{"compound": "Ca3Pd2Bi3", "space_group": "Cmcm", "method": "r2SCAN+rVV10", "occupation n_4d per Pd atom": 9.5, "DOS-weighted average of E − EF over occupied Pd 4d states [eV]": -2.97, "occupation n_6s per Bi atom": 1.8, "DOS-weighted average of E − EF over occupied Bi 6s states [eV]": -11.19, "occupation n_6p per Bi atom": 4.1, "DOS-weighted average of E − EF over occupied Bi 6p states [eV]": -2.75}